When the (110) facet of NiCoMn2 (space group P4/mmm) (8.1 Å thick layer) is calculated with WC, the density of states within about 0.2 eV of the Fermi level is 1.126 states/eV per atom, the spin polarisation near the Fermi level is 39.82 % and the largest spin moment on one atom is 3.303 μB.
We ran DFT (r2SCAN) on CdAg3 (space group P6_3/mmc) (remark: doubtful) and found that its density of states within about 0.2 eV of the Fermi level is 0.233 states/eV per atom.
We ran optB86b-vdW on the (10-10) surface of NiCu2Al3 (space group P-3m1) (3.6 Å film) and found that its density of states within about 0.2 eV of the Fermi level is 0.497 states/eV per atom.
We ran DFT (PBE) on the (001) surface of ZrSi2 (space group Fddd) (4.5 Å film) (remark: doubtful) and found that its density of states within about 0.2 eV of the Fermi level is 0.798 states/eV per atom.
We ran DFT-LDA on a nanosheet of iron(II) selenide (FeSe) (space group P4/nmm) (3L) (remark: doubtful) and found that its density of states within about 0.2 eV of the Fermi level is 0.728 states/eV per atom.
We ran rev-vdW-DF2 on SnZrSe4 (space group P2/m) and found that its density of states within about 0.2 eV of the Fermi level is 0.242 states/eV per atom.
We ran DFT-LDA on the (10-11) facet of dhcp aluminum (space group P6_3/mmc) (7.8 Å thick layer) and found that its density of states within about 0.2 eV of the Fermi level is 0.435 states/eV per atom.
When the (001) facet of cobalt arsenide (CoAs) (space group Pnma) (8.8 Å thick layer) is calculated with DFT (PBE), the density of states within about 0.2 eV of the Fermi level is 0.510 states/eV per atom and the largest spin moment on one atom is 0.001 μB.
We ran DFT (PBE) on the (001) facet of Cu3Ni2 (space group C2/m) (12.1 Å thick layer) (remark: doubtful) and found that its density of states within about 0.2 eV of the Fermi level is 0.938 states/eV per atom.
When anti-CdI2-type Ti2O (space group P-3m1) is calculated with DFT (PBE), the density of states within about 0.2 eV of the Fermi level is 0.363 states/eV per atom.
When a (110)-oriented film of iron (Fe) (~14 Å thick, outermost Fe replaced by Ru) is calculated with DFT (PBE), the density of states within about 0.2 eV of the Fermi level is 1.081 states/eV per atom, the spin polarisation near the Fermi level is 20.69 % and the largest spin moment on one atom is 2.343 μB.
When Ta2TiC3 (space group P-3m1) is calculated with DFT (PBE), the density of states within about 0.2 eV of the Fermi level is 0.312 states/eV per atom.
When the (100) facet of MoTi (space group Cmmm) (14.3 Å thick layer) is calculated with DFT-LDA, the density of states within about 0.2 eV of the Fermi level is 1.191 states/eV per atom.
When Nb2CN (space group P-6m2) is calculated with DFT (PBEsol), the density of states within about 0.2 eV of the Fermi level is 0.501 states/eV per atom and the mean Fermi velocity is 3.667 10⁵ m/s.
We ran r²SCAN+D4 on the (100) facet of Ag3Sb (space group Pmmn) (7.4 Å thick layer) and found that its density of states within about 0.2 eV of the Fermi level is 0.257 states/eV per atom.
When the (110) surface of Ti2TaAl3 (space group Pmmm) (4.6 Å film) is calculated with DFT (PBEsol), the density of states within about 0.2 eV of the Fermi level is 1.397 states/eV per atom.